DFT results

r2SCAN gives a (1 2 0)-oriented perovskite CdSnO3 surface a surface energy of 1.42 J/m2. r2SCAN predicts that a (1 1 0)-oriented η-Nb3Ni2Si surface (spin-unpolarized) has a surface energy of 2.58 J/m2. r2SCAN gives the (001) surface of Ba8Sr7Bi8In8RhO48 (P1) a surface energy of 1.05 J/m2. r2SCAN gives the (0 0 1) face of Sc4TaRu5 intermetallic (P4/mmm, tetragonal) a surface energy of 2.18 J/m2. RPBE predicts that the (11-20) face of Fe2Co3Ga intermetallic (P-3m1, trigonal) has a surface energy of 1.95 J/m2. r2SCAN predicts that the (1 3 0) face of scandium iridium oxide Sc3IrO (Cmcm, orthorhombic) has a surface energy of 1.28 J/m2. r2SCAN gives a (1 1 0)-oriented tetragonal spinel MnV2O4 surface (I4_1/amd, tetragonal) a surface energy of 1.41 J/m2. r2SCAN+rVV10 predicts that the (10-11) surface of ScSbO3 (R3m) has a surface energy of 0.86 J/m2. r2SCAN gives the (0 0 1) face of BaPt2Al intermetallic (Pmmn, orthorhombic) a surface energy of 0.55 J/m2. r2SCAN predicts that the (0 1 0) face of scandium zirconium nitride Sc2ZrN3 (Immm, orthorhombic) has a surface energy of 1.48 J/m2. r2SCAN+rVV10 gives the (1 0 0) face of strontium lead arsenide Sr4PbAs4 (P-43n, cubic) (remark: perhaps lowered by a distortion) a surface energy of 0.68 J/m2. r2SCAN+rVV10 predicts that the (3 1 0) face of Ta5W4 intermetallic (I4/mmm, tetragonal) has a surface energy of 3.75 J/m2. r2SCAN+rVV10 predicts that the (0 2 3) face of scandium gallium nitride ScGa7N8 (Cm, monoclinic) has a surface energy of 2.00 J/m2. r2SCAN gives a (0 1 0)-oriented C49 HfSi2 surface a surface energy of 1.83 J/m2. r2SCAN predicts that the (3 1 0) face of BaAg2Au3 intermetallic (Cmcm, orthorhombic) has a surface energy of 0.69 J/m2. r2SCAN predicts that the (3 1 1) face of Y3Pt5Cu2 intermetallic (P4/mbm, tetragonal) has a surface energy of 1.39 J/m2.